Computed values

In experiments on SnS (herzenbergite, Pnma), the density is 5.197 g/cm³ (calculated from X-ray cell). Within rev-vdW-DF2, SnS (Ama2, orthorhombic) is found to have a density of 5.15 g/cm³ and a formation energy ΔEcp relative to the most competing phases of 14 meV atom⁻¹.

Cs4HgS2 (P3m1) was studied in r2SCAN+rVV10, where its density equals 4.20 g/cm³, its formation energy ΔEcp relative to the most competing phases equals 104 meV atom⁻¹ and its cohesive energy (E_coh) equals 2.43 eV/atom.

Within PBEsol, BaPt5Si (P4/mmm) is found to have a density of 15.50 g/cm³ and a DOS at the Fermi level of 0.48 per eV per atom.

Within r2SCAN, BaSrMg2S4 (Cm) is found to have a density of 3.31 g/cm³, a formation energy ΔEcp relative to the most competing phases of 51 meV atom⁻¹ and a cohesive energy (E_coh) of 4.39 eV/atom.

Within r2SCAN, Zr₂CCl₂ (P3̄m1, trigonal) is found to have a density of 4.63 g/cm³, a formation energy ΔEcp relative to the most competing phases of -116 meV atom⁻¹, a cohesive energy (E_coh) of 6.06 eV/atom and a DOS at the Fermi level of 0.28 per eV per atom.

Pa₂HO₃ (P4̄m2, tetragonal) was studied in r2SCAN, where its density equals 10.50 g/cm³, its cohesive energy (E_coh) equals 6.86 eV/atom and its DOS at the Fermi level equals 0.245 per eV per atom.

NbIrB3 (Cmcm) was studied in r2SCAN, where its density equals 11.00 g/cm³, its cohesive energy (E_coh) equals 6.95 eV/atom and its DOS at the Fermi level equals 0.25 per eV per atom.

AgICl₄ (I4/mcm, tetragonal) was studied in r2SCAN+D4, where its density equals 3.99 g/cm³ and its formation energy ΔEcp relative to the most competing phases equals 23 meV atom⁻¹.

La2N (I41/amd) was studied in PBEsol, where its density equals 6.75 g/cm³ and its DOS at the Fermi level equals 0.89 per eV per atom.

Within r2SCAN, Li₂Hg₂GeSe₅ (C2, monoclinic) is found to have a density of 5.68 g/cm³, a formation energy ΔEcp relative to the most competing phases of 14 meV atom⁻¹ and a cohesive energy (E_coh) of 2.71 eV/atom.

KGa₂ (Imma, orthorhombic) was studied in PBE, where its density equals 3.80 g/cm³, its formation energy ΔEcp relative to the most competing phases equals 71 meV atom⁻¹, its cohesive energy (E_coh) equals 2.14 eV/atom and its DOS at the Fermi level equals 0.62 per eV per atom.

Within r2SCAN+rVV10, Cs2PaCl6 (Fm-3m) is found to have a density of 4.01 g/cm³, a formation energy ΔEcp relative to the most competing phases of 11 meV atom⁻¹ and a cohesive energy (E_coh) of 4.23 eV/atom.